{"formula": "amorphous indium-gallium oxide (1:2 In:Ga)", "case": "O atom (bonded to 1 In and 2 Ga at 1.88 to 2.26 Å), defect-free, quenched sample 7", "xc": "HSE06 on r²SCAN geometries", "remark": "such values missed their lab check; a learned potential made the glass; the sign means little, as η is near 1", "nuclear quadrupole coupling constant C_Q of ¹⁷O [MHz]": -4.51}
{"formula": "amorphous 1:4:1 indium-gallium-zinc oxide", "case": "O atom (bonded to 1 In and 2 Ga; 3.28 Å from the defect) at an O vacancy holding one H (charge -1; as H on metal; the missing O was bonded to 3 Ga; nearest metals Ga at 1.6 Å, Ga at 1.7 Å, Ga at 2.1 Å, Ga at 3.4 Å and Ga at 3.5 Å)", "xc": "r2SCAN", "remark": "such values missed their lab check; a learned potential made the glass; metals trap two of the electrons, and in HSE06 such forms are almost never as stable as charge +1", "nuclear quadrupole coupling constant C_Q of ¹⁷O [MHz]": 5.37, "quadrupolar asymmetry parameter ηQ": 0.23}
{"formula": "amorphous 2:3:1 indium-gallium-zinc oxide", "case": "O atom (bonded to 2 In and 1 Ga; 3.28 Å from the defect) at interstitial H (charge -1; as a hydroxyl; nearest metals Zn at 2.3 Å, Ga at 2.5 Å, In at 2.7 Å, In at 3.0 Å and Ga at 3.1 Å)", "xc": "LAK on r²SCAN geometries", "remark": "such values missed their lab check; a learned potential made the glass; it may ionize in a larger cell; metals trap two of the electrons, and in HSE06 such forms are almost never as stable as charge +1; includes a lasting rearrangement of the glass", "nuclear quadrupole coupling constant C_Q of ¹⁷O [MHz]": 4.80}
{"formula": "amorphous indium-gallium oxide (1:5 In:Ga)", "case": "O atom (bonded to 1 In and 2 Ga; 2.96 Å from the defect) at an O vacancy holding one H (charge +1; as H on metal; the missing O was bonded to 3 Ga; nearest metals Ga at 1.9 Å, Ga at 2.1 Å, Ga at 2.4 Å, Ga at 3.4 Å and Ga at 3.6 Å)", "xc": "r2SCAN", "remark": "such values missed their lab check; a learned potential made the glass; includes a lasting rearrangement of the glass", "nuclear quadrupole coupling constant C_Q of ¹⁷O [MHz]": 4.23, "quadrupolar asymmetry parameter ηQ": 0.15}
{"formula": "amorphous 3:2:1 indium-gallium-zinc oxide", "case": "O atom (bonded to 1 In and 2 Ga; 3.41 Å from the defect) at interstitial H (charge +1; as a hydroxyl; nearest metals Ga at 2.4 Å, In at 2.5 Å, In at 2.8 Å, In at 2.9 Å and In at 3.0 Å)", "xc": "HSE06 on r²SCAN geometries", "remark": "such values missed their lab check; a learned potential made the glass", "nuclear quadrupole coupling constant C_Q of ¹⁷O [MHz]": 5.24}
{"formula": "amorphous gallium-zinc oxide (1:1 Ga:Zn)", "case": "O atom (bonded to 2 Ga and 2 Zn at 1.89 to 2.13 Å), defect-free, quenched sample 6", "xc": "HSE06 on r²SCAN geometries", "remark": "such values missed their lab check; a learned potential made the glass", "nuclear quadrupole coupling constant C_Q of ¹⁷O [MHz]": 2.70}
{"formula": "amorphous gallium-zinc oxide (5:1 Ga:Zn)", "case": "O atom (bonded to 3 Ga; 2.66 Å from the defect) at an O vacancy holding one H (charge +1; as H on metal; the missing O was bonded to 2 Ga and 1 Zn; nearest metals Ga at 1.8 Å, Ga at 2.2 Å, Zn at 2.4 Å, Ga at 2.9 Å and Ga at 3.1 Å)", "xc": "LAK on r²SCAN geometries", "remark": "such values missed their lab check; a learned potential made the glass", "nuclear quadrupole coupling constant C_Q of ¹⁷O [MHz]": 5.04}
{"formula": "amorphous Ga-Zn oxide (Ga:Zn = 2:1)", "case": "O atom (bonded to 2 Ga and 2 Zn; 2.74 Å from the defect) at an O vacancy holding one H (charge +1; as H on metal; the missing O was bonded to 2 Ga and 1 Zn; nearest metals Ga at 1.7 Å, Zn at 2.0 Å, Ga at 2.5 Å, Zn at 2.9 Å and Ga at 3.1 Å)", "xc": "r2SCAN", "remark": "such values missed their lab check; a learned potential made the glass; includes a lasting rearrangement of the glass", "nuclear quadrupole coupling constant C_Q of ¹⁷O [MHz]": -4.07, "quadrupolar asymmetry parameter ηQ": 0.39}